Computed values

Calculations on gaseous Zn(NCO)2 (name: bis(isocyanato)zinc) with binary-encounter-Bethe (BEB) theory on Hartree-Fock orbitals with an ωB97M-V threshold (remark: not checked against measurements) yield an electron-impact ionization rate coefficient (Maxwellian electrons, kT = 2 eV) of 1.3e-16 m³/s, an electron-impact ionization rate coefficient (Maxwellian electrons, kT = 3 eV) of 1.3e-15 m³/s, an electron-impact ionization rate coefficient (Maxwellian electrons, kT = 5 eV) of 9.4e-15 m³/s and an electron-impact ionization rate coefficient (Maxwellian electrons, kT = 10 eV) of 5.7e-14 m³/s.
Calculations on an O atom (bonded to 1 In, 1 Ga and 1 Zn; 2.52 Å from the defect) at interstitial H (charge -1; as a hydroxyl; nearest metals Ga at 2.3 Å, Zn at 2.5 Å, In at 2.7 Å, In at 2.8 Å and Zn at 2.8 Å) in amorphous In-Ga-Zn oxide (In:Ga:Zn = 2:1:1) with r²SCAN (remark: such values missed their lab check; a learned potential made the glass; it may ionize in a larger cell; metals trap two of the electrons, and in HSE06 such forms are almost never as stable as charge +1; includes a lasting rearrangement of the glass) yield a quadrupole coupling C_Q of ¹⁷O of 4.47 MHz and a field-gradient asymmetry η of 0.76.
Calculations on V_O near the HfO2/Si(001) interface (in amorphous HfO2, 2.7 Å from interface 1 (HfO2 on the top Si(001) surface), site bonded to 3 Hf) with HSE (remark: one site in one model; one charge is only metastable; a nearby site is lower; a lower state of another sort isn't counted; not converged with the cell's size; a lower structure may be missing; this method missed its lab check; includes rebonding) yield a mass-weighted displacement ΔQ between the charge states (+2/0) of 19.6 amu^½ Å.
Calculations on the gas-phase dissociative electron attachment e⁻ + TeMe(CF3) → TeMe⁻ + CF3 with r2SCAN-D4//ωB97X-D3(BJ) (remark: not checked against measurements) yield a thermochemical threshold energy at 0 K of 0.48 eV.
Calculations on CaBe2Ge2-type Ir2LaSi2 (relaxed using the r2SCAN functional) with LAK yield a mean Fermi velocity of 4.87 ×10⁵ m/s.
Calculations on CH3CCH2(ads) → CH3CCH(ads) + H(ads) on NiSi(111) with mixed Ni/Si termination with harmonic transition-state theory on RPBE//rev-vdW-DF2 yield a log10 of the forward rate constant in s⁻¹ (200 °C) of -0.3, a log10 of the forward rate constant in s⁻¹ (300 °C) of 2.1, a log10 of the forward rate constant in s⁻¹ (400 °C) of 3.9 and a log10 of the backward rate constant in s⁻¹ (300 °C, per site at unit coverages) of 1.9.
Calculations on a W interstitial defect in 4H-CSi (global-minimum configuration found for each charge state) with HSE (remark: not checked against measurements) yield a transition level above the valence band top at a hydrostatic volume change of -1.5% (+2/+1) of 1.132 eV, a transition level above the valence band top at a hydrostatic volume change of +1.5% (+2/+1) of 1.149 eV, a transition level above the valence band top at -2% biaxial strain in the (001) plane (+2/+1) of 1.293 eV, a transition level above the valence band top at +2% biaxial strain in the (001) plane (+2/+1) of 0.857 eV, a transition level above the valence band top at -1% strain under uniaxial stress along [100] in the most favourable orientation (+2/+1) of 1.135 eV and a transition level above the valence band top at +1% strain under uniaxial stress along [100] in the most favourable orientation (+2/+1) of 1.070 eV.
Calculations on polar orthorhombic Hf0.5Zr0.5O2 (space group 29) with cation-site Ca at 3.12% and compensating O vacancies on 1.56% of the O sublattice (in-plane lattice fixed to the polar phase's (001) plane at +2% biaxial strain, most stable orientation of this phase, one Zr16Hf15CaO63 special quasirandom structure) with r2SCAN+rVV10 yield a mean Bader charge of Ca of 1.58 e, a mean Bader charge of Hf of 2.73 e, a mean Bader charge of Zr of 2.69 e and a mean Bader charge of O of -1.36 e.